Computed values

crystal; space group; theory; electron density-of-states effective mass on the n side [m₀]; calculated minimum direct gap minus fundamental gap [eV]
triclinic Cs2PbO2; #2; HSE06 with spin-orbit coupling; 0.89; 0.00